Calculated properties

Q: What does vdW-DF2 give for Rh (P63/mmc, No. 194) (+2% biaxial strain parallel to (0001), zero out-of-plane strain)?
A: The density of states within about 0.2 eV of the Fermi energy is 2.023 states/eV per atom, the mean Fermi velocity ⟨vF⟩ is 3.206 10⁵ m/s, the strain energy per atom is 15.55 meV/atom and the avg. in-plane stress (+ = tension) is 8.041 GPa.

Q: What does DFT-PBEsol give for AlBa (Pm-3m, No. 221) (same cell size and shape as BaMg)?
A: The density of states within about 0.2 eV of the Fermi energy is 0.933 states/eV per atom and the mean Fermi velocity ⟨vF⟩ is 4.466 10⁵ m/s.